Computed values

When perovskite YGaO3 in Pnma is calculated with r²SCAN+D3(BJ)-ATM, the electron effective mass is 0.47 m₀.

We ran rev-vdW-DF2 on Sc2SnGeSb2Te8 in Pm (remark: doubtful) and found that its electron effective mass is 0.26 m₀.

When a sheet of Au2BrI in P42cm, No. 101 (4-layer-thick film) is calculated with TASK, the electron effective mass is 1.21 m₀.

We ran r2SCAN on Mg2SnGe3O6 in Cm, No. 8 and found that its electron effective mass is 0.91 m₀.

When CdZn2STe2 in P3m1, No. 156 is calculated with r²SCAN+SOC, the electron effective mass is 0.13 m₀.

We ran r²SCAN+D3(BJ) on GaAl2P3 in Cc (remark: doubtful) and found that its electron effective mass is 0.33 m₀.

We ran LDA on KScSeTe in R3m, No. 160 and found that its electron effective mass is 0.66 m₀.

We ran r2SCAN on Ba3SiGe2O9 in R-3m, No. 166 and found that its electron effective mass is 0.34 m₀.

When BaSrTe2 in R3m, No. 160 is calculated with r2SCAN, the electron effective mass is 0.52 m₀.

When MgAg2SiS4 in Fmm2 is calculated with BLYP, the electron effective mass is 0.24 m₀.

When Sb4Te3SeBr4 in P3m1, No. 156 is calculated with LDA, the electron effective mass is 0.25 m₀.

We ran N12 on CaZnSiGeN4 in I-4, No. 82 and found that its electron effective mass is 0.30 m₀.

When CsTlTe in P3m1, No. 156 is calculated with PBEsol, the electron effective mass is 0.89 m₀.

When Sn2ZrF8 in C2/m, No. 12 is calculated with r²SCAN-L (remark: doubtful), the electron effective mass is 1.19 m₀.

When Pt3PdS8 in R-3m, No. 166 is calculated with LDA, the electron effective mass is 0.35 m₀.

We ran PBEsol on La2OSe2 in Cmc21, No. 36 and found that its electron effective mass is 0.58 m₀.

When Be2Zn2STe3 in Pmm2, No. 25 is calculated with r2SCAN, the electron effective mass is 0.33 m₀.

We ran mTASK on Al4Si4TeSe3 in Pm, No. 6 (remark: doubtful) and found that its electron effective mass is 0.60 m₀.

When Sn2GeCl8 in P21/c, No. 14 is calculated with HSE06 (remark: doubtful), the electron effective mass is 2.83 m₀.

We ran r2SCAN on Li3Tl2Br5 in C2/m, No. 12 and found that its electron effective mass is 0.63 m₀.

When K3TiCl6 in R-3, No. 148 is calculated with r2SCAN (remark: doubtful), the electron effective mass is 5.83 m₀.

When Ba2ThCu2Se5 in C2/m, No. 12 is calculated with MS-B86bl, the electron effective mass is 0.55 m₀.

When Cs2CuAs in Cmcm, No. 63 is calculated with MS-PBEl (remark: doubtful), the electron effective mass is 0.30 m₀.

When Zn3Cd3B2P2O14 in P1, No. 1 is calculated with r2SCAN, the electron effective mass is 0.43 m₀.

We ran HSE06+D3(BJ) on a sheet of AuGaTe2 in Ibam, No. 72 (1-layer-thick film) and found that its electron effective mass is 0.23 m₀.

We ran HSE12 on Ga6PAs5 in C2 and found that its electron effective mass is 0.08 m₀.

When Mg4SnGeO8 in F-43m, No. 216 is calculated with TM, the electron effective mass is 0.30 m₀.

When Ba4SnGeO8 in Pm, No. 6 is calculated with GAM, the electron effective mass is 0.45 m₀.

When MgHg2S3 in Imm2, No. 44 is calculated with revTPSS, the electron effective mass is 0.11 m₀.

We ran optPBE-vdW on InGa2Al2Sb5 in Cm, No. 8 and found that its electron effective mass is 0.03 m₀.

We ran N12 on SnGeSe4 in C2/c (remark: doubtful: the gap is so narrow that the bands may be inverted) and found that its electron effective mass is 0.35 m₀.

When CaMgSbI in R-3m, No. 166 is calculated with rMS-RPBEl, the electron effective mass is 0.38 m₀.